Simulation summary

Compound, System, Functional, Atomic-sphere magnetic moment of the GeH group at t = 205.89 fs [μB], Atomic-sphere magnetic moment of the GeH group at t = 269.44 fs [μB], Atomic-sphere magnetic moment of the GeH group at t = 344.25 fs [μB]
"Si0.5Ge0.5(100)-(2×1), with one H on each dimer atom", "recoil ejection of GeH from the surface, kick 50° from the outward normal at a random open azimuth to the group GeH as a whole, which has 2 Ge-Ge and 1 Ge-Si bonds to the surface and whose Ge lies 1.45 Å below the highest atom, 1.22 nm² cell at 0 K, one trajectory after a recoil of 9.039 eV", r²SCAN molecular dynamics, 0.34, 0.37, 0.38